Computed values

crystal  symmetry  case  functional  remark  result
ordered In0.5Ga0.5AlO3  R3m  -  GGA-PBEsol  without LO-TO splitting  highest optical phonon frequency at Γ 699 cm⁻¹
chalcopyrite CdSnAs2  I-42d  -  r²SCAN+D3(BJ)  -  V/N 27.9 A^3/atom
CoZnSn2O6  R3  -  HSE  -  V/N 11.4 A^3/atom
K2GeCl6  I4/m  sheared by +4.5% between the [100] and [001] axes  r²SCAN  -  static k value 6.7
Ti3Ru4Al  R-3m  -  GGA-PBEsol  -  electron-phonon resistivity at 300 K 14.9 μΩ-cm
Sr2Ca2Ru4SiGe3  I4mm  +0.8% biaxial strain in the (001) plane  r²SCAN  -  wavenumber of the lowest-lying optical phonon at the Brillouin zone centre (negative if imaginary) 100.3 cm⁻¹
MgCd2Se3  Cmc2_1  under biaxial strain of +2% in the (001) plane  WC  -  V/N 28.0 A^3/atom
ScSb2Se2S2Br  C2/m  -  SevenNet-l3i5 (machine-learned potential)  -  bulk modulus 22 GPa
LuMoO4I  C2/m  -  HSE  -  calculated minimum direct energy gap 1.669 eV
FeCr2S4  C2/m  P = 6 GPa  HSE  -  calculated band gap Eg 0.00 eV
MgAgSn  F-43m  -  r²SCAN  -  volumetric mass density 6.125 g cm⁻³; nearest-neighbor distance averaged over all atoms 2.806 angstrom; a-axis lattice constant 6.480 angstrom; ⟨d⟩ from the Ag site to its 8 NNs 2.806 angstrom
YPd5Si  P4/mmm  -  PET-OMAD-S (machine-learned potential)  without LO-TO splitting  highest optical phonon frequency at Γ 338 cm⁻¹